Calculated properties

We ran r2SCAN+rVV10 on a C atom (bonded to 2 H, C and Ga; one of 2 alike) of intact adsorbed GaEt3 on amorphous Al2O3 surface at a coverage of 7.2 F atoms per nm² (adsorbed at an areal density of 0.90/nm²) (remark: one small patch, and a learned potential made the glass; the surface is metastable, as it has a lower form; a bond of the surface opens) and found that its smallest bonded C–H distance is 1.09 angstrom, its maximum bond distance r_max(C–H) is 1.10 angstrom, its length of the C–C bond is 1.53 angstrom, its C-Ga bond distance is 1.95 angstrom and its z − z(top heavy atom of the adsorbate-free surface) is 0.7 angstrom.
We ran PBE0-D3(BJ)/SMD//B3LYP-D4 on hydrolytic Si–N scission mediated by aqueous NH3 in a Si(NH2)2F-N(SiH3)2 cluster representing silicon nitride (3 additional explicit water molecules, 1 M etchant, associative pathway, not the lowest path found) (remark: this method missed its lab check; ωB97M-V's Si-N barriers are far below those from measured etch rates) and found that its maximum Gibbs energy rise from the reactants or any minimum to a later transition state at 25 °C is 70.7 kJ/mol.
When acetylacetone (enol) adsorbed on bare NiO(100) (coverage 0.73 per nm², intact) is calculated with rev-vdW-DF2//r2SCAN+rVV10 (remark: not checked against measurements; no Hubbard U), the ΔE_ads (negative means binding) is -1.01 eV.
When an F atom (bonded to La of the surface; accepting 3 H bonds from O) of reacted HF (split into F (on La) and H (on O)) on hydroxylated hexagonal La2O3(0001) (10.0 OH/nm²) (adsorbed at an areal density of 0.83/nm²) is calculated with r2SCAN ΔSCF on r2SCAN+rVV10 geometries (remark: not checked against measurements; one of several forms of this termination; the surface is metastable, as it has a lower form; other products may be lower), the initial-state contribution to the F 1s core-level shift relative to F bonded to H in gas-phase HF is -3.50 eV.
We ran harmonic transition-state theory on r2SCAN+rVV10//rev-vdW-DF2 on the reaction Ru(tmm)(CO)3* → Ru(tmm)(CO)2* + CO* on Ru(10-15) precovered with 2.4 tmm per nm² (1.69 nm² cell, tmm: trimethylenemethane) (remark: the same calculation in rev-vdW-DF2 missed its lab check on clean surfaces' barriers; a ligand is bound by another atom than usual; may be too fast, as any rise to the separated fragments isn't counted) and found that its log10 k_f(200 °C) in s⁻¹ is 12.5, its log10 k_f(300 °C) in s⁻¹ is 12.6 and its log10 k_f(400 °C) in s⁻¹ is 12.6.
We ran r2SCAN meta-GGA on SiO2/GaN(1-100) interface with a nearby nitrogen vacancy (distance from interface 1 into GaN = 1.7 Å, 4 bonds to Ga) (remark: one site in one model; one charge is only metastable; the defect moves or rebonds away from this site; its rebonding leaves an atom further out short of a bond; the same calculation in HSE06 missed its lab check) and found that its energy of the +2/+1 transition level relative to the valence-band edge of GaN is -0.24 eV.
We ran a mean-field microkinetic model on r2SCAN+rVV10//rev-vdW-DF2 (worse than guessing on published processes) on thermal ALD of ZrSi2 on Si-terminated ZrSi2(021) (axes c < a < b) from ZrCpCl3, then SiH4 (doses: 10 Pa for 2 s then 100 Pa for 10 s, with 5 s purges) (remark: this model missed its lab check; the model has no sink for the precursor's carbon, so any that stays limits growth; no growth of ZrSi2, with solid SiC favoured; that may be false, as this functional puts deposition too far uphill) and found that its net GPC (Si, 400 °C) is 0.00 atoms/nm² and its net GPC (Zr, 400 °C) is 0.00 atoms/nm².
We ran r2SCAN+rVV10 on one B atom + pristine 1L-WS2 (1H phase, no substrate) (at the penetration transition state) (remark: bonds of the sheet break open) and found that its calculated HOMO–LUMO gap at the Γ point in a periodic sheet of 81 atoms is 0.41 eV.
We ran r2SCAN meta-GGA on grain boundary diffusion of Ti along the Σ7 (321)[-111] symmetric tilt boundary in fcc Ir (remark: this method missed its lab check) and found that its Q = E_f + E_m along [-111] (E_f = 0 if no defect must form) is 2.74 eV, its Q = E_f + E_m along [1-45] (E_f = 0 if no defect must form) is 2.87 eV, its activation energy in the easiest direction minus the bulk value is -1.70 eV and its activation energy in the easiest direction minus the bulk value, plus the segregation energy is -1.72 eV.
We ran r2SCAN + T-matrix on Ca_Al in w-AlN (charge state -1) (remark: not checked against measurements; the defect's scattering is probably a little low; a charged defect's resonance can depend on the cell's size) and found that its frequency of the lowest phonon-scattering resonance, sharp or broad, determined from scattering phase shifts is 4.7 THz.
We ran LAK on r2SCAN geometries on an In atom (bonded to 5 O at 2.07 to 2.27 Å) in a-InGaZnO (In:Ga:Zn = 10:1:1) (melt-quench model no. 5, without defects) (remark: such values missed their lab check, which had only other elements; a learned potential made the glass) and found that its ¹¹⁵In C_Q is 195 MHz.
When the reaction O-H* + O-VO(OiPr)2* → (O)2VO(OiPr)* + iPrOH (later ligand exchange; following O-H* + VO(OiPr)3 → O-VO(OiPr)2* + iPrOH; the grafted V is bonded to one O of the surface) on amorphous SiO2 with a surface OH concentration of 4.1 per nm² (1.45 nm² slab cell) is calculated with RPBE//r2SCAN+rVV10 (remark: r2SCAN+rVV10 missed its lab check on barriers; one patch of a glass that a learned potential made), the activation energy is 0.95 eV, the reverse barrier height with respect to the products in their adsorbed state is 0.18 eV and the E_a,overall incl. desorption (largest energy increase from any state to a later one) is 0.95 eV.
We ran r2SCAN ΔSCF on an O atom (of a hydroxyl; neighbours Zn at 2.03 Å (which has 4 O), Ga at 2.09 Å (5 O), Zn at 2.09 Å (4 O); H at 0.973 Å; 0.97 Å from the defect) at interstitial H (charge +1; as a hydroxyl; nearest metals Ga at 2.3 Å, Zn at 2.5 Å, Zn at 2.5 Å, Ga at 2.9 Å and Ga at 3.1 Å) in a-GaZnO (Ga:Zn = 2:1) (remark: a learned potential made the glass; without the cell's charged background, about 0.2 eV higher per unit of positive charge) and found that its O 1s core-level binding energy shift relative to the O average in the defect-free film is 1.84 eV.
When a C atom (bonded to 3 C at 1.55 to 1.56 Å; 0.5 Å from the defect's centre; 1.5 Å into the 4H-SiC from the interface at the C face (000-1) of 4H-SiC) at a Si vacancy (charge +1; spin moment 1 μB; 1.4 Å into the 4H-SiC from the interface at the C face (000-1) of 4H-SiC) in a stack of SiO2 on polar 4H-SiC surfaces is calculated with HSE06 hybrid DFT (remark: one small model of the interface; atoms move off their sites), the ground-state IAO charge of C is -0.03 e.
When V2AlC [P6_3/mmc] (MAX-phase structure under uniaxial tensile stress along [0001], lateral and shear stresses relaxed to zero) is calculated with DFT (PBEsol), the true stress at 1% elongation is 2.82 GPa, the true stress at 2.5% elongation is 6.98 GPa, the true stress at 5% elongation is 13.5 GPa, the true stress at 7.5% elongation is 19.4 GPa, the true stress at 10% elongation is 24.4 GPa and the true stress at 12.5% elongation is 28.4 GPa.
When gaseous Cu(OH)(Me-amd) (name: (N,N'-dimethylacetamidinato)(hydroxo)copper) is calculated with binary-encounter-Bethe (BEB) theory on G0W0 levels//ωB97X-D3(BJ) (remark: not checked against measurements), the electron-impact total ionization cross section (TICS) at 8 eV is 0.00222 Å², the electron-impact total ionization cross section (TICS) at 10 eV is 0.329 Å², the electron-impact total ionization cross section (TICS) at 12 eV is 1.06 Å², the electron-impact total ionization cross section (TICS) at 15 eV is 2.68 Å², the electron-impact total ionization cross section (TICS) at 20 eV is 6.61 Å² and the electron-impact total ionization cross section (TICS) at 30 eV is 12.6 Å².
We ran DD-PBE0 on HSE06 geometries on Ti_Y in cubic Y2O3 [Ia-3] (charge +2, spin 1/2, on the Y site with 6 O at a mean 2.28 Å, about C1 symmetry, nucleus: Y with 6 O at 2.21 to 2.40 Å, 2.25 Å from the atom with the most spin) and found that its ∫(ρ↑ − ρ↓) dV over the atom's Voronoi cell is -0.012 electrons.
We ran DFT (PBEsol) on Ni_Cu at the Al-terminated θ-CuAl2(001)/Ta-terminated WC-type TaN(0001) coincidence interface (1.08 nm² of interface per solute atom, surface cell ratio 3:15, relative rotation 15°, residual TaN strain 0.1% / -3.7%) (remark: not checked against measurements; an idealized interface, with no sites tried inside the TaN) and found that its E_seg,min (from a substitutional site in bulk CuAl2, negative if bound) is -0.18 eV.
When a recoiling Si atom in SiGe [F-43m] (bonded to 4 Ge, 144-atom cell at 0 K, kicked along [1 1 0.17], 28° from pointing at a bonded neighbour, on a line that passes 0.5 Å from the Si atom 3.9 Å ahead) is calculated with r2SCAN molecular dynamics (remark: not checked against measurements; may depend on the cell's size, as an interstitial ended nearer an image of its vacancy; may depend on what counts as a vacant site), the displacement threshold energy E_d for creating a Frenkel pair of any atom is 37.4 eV.
When a Ge monovacancy near the interface between HfO2 and Ge(001) (HfO2/Ge(001) interface 1 at the upper face of the Ge, 7.5 Å deep in Ge, site with Ge coordination number 4) is calculated with HISS (remark: one site in one model; a nearby site is lower; a lower state of another sort isn't counted; not converged with the cell's size; the same calculation in HSE06 missed its lab check), the 0/-1 CTL with respect to the VBM of Ge is 0.38 eV.
We ran r2SCAN meta-GGA on the Sr_Hf–Sr_Hf pair in HfZrO4 [Pc] (polar o-phase, (001) planes stacked Hf/Zr/Hf/Zr, q = -2) (remark: such values missed their lab check) and found that its initial-state O 1s BE shift vs. pristine bulk (one atom, 1.5 Å from defect center) is 2.38 eV, its initial-state O 1s BE shift vs. pristine bulk (one atom, 2.0 Å from defect center) is -0.61 eV, its initial-state O 1s BE shift vs. pristine bulk (one atom, 2.3 Å from defect center) is -0.79 eV, its initial-state O 1s BE shift vs. pristine bulk (one atom, 2.7 Å from defect center) is 2.36 eV, its initial-state O 1s BE shift vs. pristine bulk (one atom, 2.8 Å from defect center) is -0.69 eV and its initial-state O 1s BE shift vs. pristine bulk (one atom, 2.9 Å from defect center) is -0.66 eV.
When Ge on Ga's site next to interstitial N in wurtzite GaN [P63mc] (net spin 1 μB at charge +1 and 0 μB at charge 0) is calculated with DD-r2SCAN (remark: from an extrapolated curve; such barriers missed their lab check, and real ones can be far lower), the classical activation energy for hole capture at charge 0, from the CC diagram is 0.41 eV.
We ran rev-vdW-DF2//r2SCAN+rVV10 on the reaction H2O(g) → O(surface) + H2(g) on H-passivated Ge(111), one H per top Ge, with 21.7 nm⁻² O added by adsorption (lateral cell area of 1.25 nm²) (remark: r2SCAN+rVV10 missed its lab check on metals; a rebuilt layer, which a real surface needn't reach) and found that its avg. reaction energy, zero to current coverage is -0.09 eV.
We ran a mean-field microkinetic model on optB88-vdW//rev-vdW-DF2 (worse than guessing on published processes) on the Mo(CO)6/N2H4 thermal ALD process for Mo on Mo(110) (doses: 10 Pa for 2 s then 100 Pa for 10 s, with 5 s purges) (remark: this model missed its lab check; the model has no sink for the precursor's carbon, so any that stays limits growth; saturation is unsure, as dense layers rebuild the surface; unlimited, CVD-like growth from an endless supply of gas, with solid MoN favoured; not yet steady) and found that its net GPC (Mo, 400 °C) is 8.7 atoms/nm².